First-principles data

| formula | space group | system | method | remark | net magnetization [μ_B/atom] |
|---|---|---|---|---|---|
| TiPdIn | P-62m | (10-10) surface, 17.6 Å film | r2SCAN | - | 0.27 |
| RhPt2 | - | film with its surfaces parallel to the (001) planes, ca. 12 Å thick, outermost platinum exchanged for nickel | r2SCAN | - | 0.82 |
| CrRh2 | - | film with its surfaces parallel to the (001) planes, with a thickness of about 11 Å | r2SCAN | doubtful | 0.67 |
| orthorhombic AgCoF4 | Cmmm | - | PBEsol+SOC | not the ground state | 0.66 |
| monoclinic IrRh2Co4 | C2/m | - | HSE06 | - | 1.55 |
| Sr2IrO3 | - | film with its surfaces parallel to the (100) planes, about 7 Å thick, orientation given in the ordered crystal's axes, with copper in place of the outermost iridium | optB88-vdW | doubtful | 0.03 |
| cubic Na2MnH6 | Fm-3m | - | LDA (VWN) | - | 0.33 |
| tetragonal FePd2Ni5 | I4/mmm | (100) slab, t_film = 7.3 Å | r2SCAN | - | 0.97 |
| monoclinic V2MnPd8 | C2/m | (001) slab, t_film = 11.7 Å | HSE06 | - | 0.87 |
| tetragonal NaNdO2 | I4_1/amd | (001) slab, t_film = 5.3 Å | HSE06 | - | 0.75 |
| Fe7Co | Fmmm | (110) surface, 4.0 Å film | r2SCAN | - | 2.80 |
| trigonal Co2PtNiCu4 | P3m1 | - | r2SCAN | - | 0.50 |
| Ta2Mo3Fe | R-3m | - | MS1 | - | 0.45 |
| Fe3GaAl | R-3m | - | PBEsol | - | 1.06 |
| orthorhombic Rh2Ni3 | Immm | (001) slab, t_film = 12.8 Å | r2SCAN | - | 0.95 |
| trigonal RuNi | P3m1 | (11-20) slab, t_film = 5.2 Å | HSEsol | - | 1.17 |
| hexagonal CoPd | P-6m2 | (11-20) slab, t_film = 5.3 Å | HSE06 | - | 1.22 |
| hexagonal MoRu2Co | P-6m2 | (11-20) slab, t_film = 6.7 Å | r²SCAN+rVV10 | - | 0.61 |
| monoclinic IrRh5Co8 | C2 | - | PBEsol | - | 0.98 |
| Co2ZnAl3 | P4/mmm | (101) surface, 10.9 Å film | r²SCAN+rVV10 | - | 0.24 |
| Mg4CuO5 | I4/mmm | - | r²SCAN+D4 | - | 0.10 |
| Mg3Mn2SnBr18 | P-1 | - | r2SCAN | - | 0.25 |
| tetragonal Pd4Ni | I4/mmm | (101) slab, t_film = 8.1 Å | r2SCAN | doubtful: two programs disagree under PBEsol | 0.51 |
| rhombohedral MgSc2MnO6 | R-3 | - | r2SCAN | - | 0.30 |
| monoclinic YNiF5 | C2/c | (110) slab, t_film = 10.1 Å | BEEF-vdW | not the ground state | 0.29 |
| cubic TaMn2Ge | Fm-3m | (110) slab, t_film = 8.3 Å | WC | - | 1.11 |
| perovskite YRuO3 | - | (001) slab, t_film = 10.2 Å | HSEsol | doubtful: a missing or small moment may come from starting with too little spin, or none | 0.20 |
| trigonal RbMgCrBr6 | P312 | (11-20) slab, t_film = 10.0 Å | r²SCAN+rVV10 | - | 0.33 |
| tetragonal FeIr5In4 | P4/mmm | - | r2SCAN | - | 0.44 |
| MnCo5Ga4 | P4/mmm | (110) surface, 8.0 Å film | r²SCAN+rVV10 | doubtful | 0.68 |
| PuIr2Si2 | P4/nmm | (100) surface, 6.1 Å film | PBEsol | not the ground state | 1.09 |
| FeNi5 | P4/mmm | (110) surface, 5.2 Å film | HSE06 | - | 1.25 |